Simulation summary

LaPd₂Sb₂(100) surface (space group P4/nmm), 7.1 Å slab by r2SCAN+rVV10 => average DOS within approximately ±0.2 eV of the Fermi level 0.513 states/eV per atom
Nb₄CN₃ (space group Fmm2), neutral vacant N site (site 2 of 2), 24-atom simulation cell by WC => average DOS within approximately ±0.4 eV of the Fermi level 0.339 states/eV per atom
Sn₆Al₂Si₁₃Ge₂₁ (space group P1), two widely spaced dopants by r2SCAN => calculated electronic gap between occupied and empty levels 0.000 eV
Co₂HfSi₂(100) surface (space group I4/mmm), 5.5 Å slab by PW91 => average DOS within approximately ±0.2 eV of the Fermi level 1.018 states/eV per atom
Al₅GaAs₆(101̄0) surface (space group P31m), 12.1 Å slab by HSE06@PBE => calculated bandgap energy 1.97 eV
L12 Ag₃Au by PET-OMat-S (machine-learned potential) => formation energy per atom -0.06 eV per atom
B1 InN, Si substitutional on N, doped with 6.25% silicon by PBE (remark: doubtful) => average DOS within approximately ±0.4 eV of the Fermi level 0.193 states/eV per atom
trirutile-type MgTa₂O₆(001) surface, 18.4 Å slab by PBEsol => ionization potential 7.45 eV
In₂AlP₃ (space group I4̄m2), Zn substitutional on In, 1 out of 10 by PBEsol => calculated largest spacing between adjacent energy levels near the Fermi level 1.335 eV, calculated electronic gap between occupied and empty levels 0.000 eV
Ga3Al2P3As2 (space group Cm), Si substituting for Ga (next to 4 As), 1 in 9 by PET-MAD-S 1.6 (machine-learned potential) => energy of substitution 0.74 eV
MgZnO₂(110) surface (space group P4/mmm), 8.4 Å slab by PBEsol => γ_surf 1.08 J/m^2
ScMo₂Ga₄(101) surface (space group I4/mmm), 12.3 Å slab by PBEsol => γ_surf 1.58 J/m^2
SnSiO₄(100) surface (space group Pmn2₁), 5.9 Å slab by HSE06@PBE => calculated bandgap energy 3.09 eV
In₃AlAs₄ (space group Cm) by LDA => unit cell dimension a 13.87 Å, lattice constant b 4.185 Å, c 7.243 Å, mass per unit volume 5.385 g/cm³, mean nearest-neighbour distance 2.518 Å, conventional unit-cell parameter β 100.0 degrees
Hf₄CN(010) surface (space group Cmmm), 7.6 Å slab by r2SCAN+rVV10 (remark: doubtful: it includes the strain energy of another functional's geometry) => γ_surf 2.58 J/m^2
quartz (SiO₂) (space group P3₂21), Ga substitutional on Si, doped with 16.7% gallium by PBEsol => unit cell dimension a 5.016 Å, c 5.548 Å, average bond length at the dopant site (4 nearest neighbors) 1.822 Å, relative change in volume per atom 3.433 %
Y2Sc2AlInN6 (space group C2) by PBEsol => electron effective mass m* 0.37 m0
Ti₃Mo₃Ga₄ (space group Amm2), Si substitutional on Ga (site 3 of 3), doped with 25% silicon by PBEsol => unit cell dimension a 3.357 Å, lattice constant b 9.420 Å, c 9.520 Å, average bond length at the dopant site (9 nearest neighbors) 2.547 Å, relative change in volume per atom -1.491 %
Tl3AsSe3 (space group R3m) by LDA => calculated largest spacing between adjacent energy levels near the Fermi level 0.635 eV, calculated electronic gap between occupied and empty levels 0.635 eV; vs expt.: band gap = 1.3 eV
CoCu₃(112̄0) surface (space group R3̄m), 6.2 Å slab by MEAM (force field) => γ_surf 1.55 J/m^2
Al₆SbP₂As₃(101̄0) surface (space group P31m), 18.1 Å slab by PW91 => calculated bandgap energy 1.46 eV
Si2SnGe (space group Pmm2), In substituting for Si (next to 4 Sn), 1 in 12 by PBEsol => energy of substitution 0.55 eV
CdHg₃I₈ (space group Pmm2) by MACE-MPA-0+D3(BJ) (machine-learned potential) => formation energy per atom -0.67 eV per atom
In₂SeS (space group P3̄m1) by PBE+D3(BJ) => volume per atom 27.8 Å^3/atom
B1 ZnO, Cu substitutional on Zn, 1 out of 16 by LDA (remark: doubtful) => M_tot per cell 0.000 μB, max. atomic spin moment ms 0.000 μB
Fe, (110)-oriented slab, around 10 Å in thickness by PBEsol => work function φ 4.89 eV
2H-WSe2 (space group P63/mmc), Br substituting for Se, 1 in 16 by PBE+D3(BJ) => energy of substitution 1.32 eV
In₅GaSe₆ (space group Cm), freestanding sheet, 1L nanosheet by LDA (remark: doubtful) => ionization potential 5.84 eV
rock-salt SiC (space group Fm3̄m), N substitutional on C, 1 out of 27 by PBE (remark: doubtful: it includes the strain energy of another functional's geometry) => energy of substitution -1.85 eV
TiSiO₄ (space group Cmmm) by rigid-ion Morse (force field) (remark: without LO-TO splitting) => highest phonon wavenumber at q = 0 (without LO–TO splitting) 953 cm^-1
ThCu₂(112̄0) surface (space group P6/mmm), 10.8 Å slab by PET-MAD-S 1.6 (machine-learned potential) => γ_surf 1.47 J/m^2
CdHgS₂(100) surface (space group Pmn2₁), 6.2 Å slab by PET-MAD-S 1.6 (machine-learned potential) => γ_surf 0.34 J/m^2